Simulation summary

[ωB97X-D3(BJ)] gaseous MoF5(NHMe)⁻, doublet, anion of: pentafluoro(methylamido)molybdenum: ZPE = 1.772 eV
[ωB97X-D3(BJ)] gaseous AlMe(OSiH3)⁺, singlet, cation of: methyl(siloxo)aluminium: ZPE = 1.812 eV
[ωB97X-D3(BJ)] gaseous HOF⁺, doublet, cation of: hypofluorous acid: ZPE = 0.370 eV
[ωB97X-D3(BJ)] gaseous GaH3(NMe3)⁺, doublet, cation of: trihydrido(trimethylamine)gallium: ZPE = 3.872 eV